DFT results

PBE+D3(BJ) run on monoclinic ordered WSe₁.₂₅Te₀.₇₅ (Cm, no. 8), under +5.4% shear between [100] and [010] (remark: doubtful) finished: me* = 0.43 m0
GGA-PBEsol run on monoclinic ordered Cd₀.₅Zn₀.₅Te (Cm, no. 8), ε_biax = -3% in the (001) plane finished: me* = 0.08 m0
r2SCAN+D3(BJ) run on trigonal ordered GaTe₀.₇₅Se₀.₂₅ (P3m1, no. 156), [0001] axis strained by +3%, remaining dimensions unchanged finished: me* = 0.17 m0
GGA-PBE run on YSc2Al2N5 (R3m), +1.5% biaxial strain in the (10-10) plane, other dimensions held (remark: doubtful: the gap is so narrow that the bands may be inverted) finished: me* = 0.31 m0
GGA-PBE run on GeSi3O8 (C2/m) finished: me* = 0.42 m0
GLLB-SC run on ordered W₀.₅Mo₀.₅Te₂, 2D sheet, +0.8% equibiaxial in-plane strain finished: me* = 0.36 m0
LDA run on trigonal Sn₃S₅Se (P3m1, no. 156) finished: me* = 0.31 m0
GGA-PBEsol run on cubic PbTiO3 (Pm-3m) (remark: doubtful) finished: me* = 0.68 m0
GGA-PBE run on GaInSeTe, 2D sheet, -1.2% equibiaxial in-plane strain finished: me* = 0.15 m0
PBE+D3(BJ) run on monoclinic PtHfS₄ (P2/m, no. 10) finished: me* = 0.44 m0
PBEsol+D3 run on orthorhombic PbCd₂MgO₄ (Amm2, no. 38) finished: me* = 0.70 m0
GGA-PBE run on tetragonal ordered Hf₀.₂₅Zr₀.₇₅O₂ (P4̄m2, no. 115) finished: me* = 0.90 m0
GGA-PBE run on HfSnSi2O8 (P2) finished: me* = 0.46 m0
r²SCAN run on tetragonal Ti₂BiKO₆ (P4/mmm, no. 123), at 2.5 GPa finished: me* = 0.74 m0
GGA-PBEsol run on cubic NbSnBaKO₆ (F4̄3m, no. 216) finished: me* = 0.37 m0
GGA-PBEsol run on SrLaGaO4 (I4mm), +1.5% biaxial strain in the (110) plane, other dimensions held finished: me* = 0.67 m0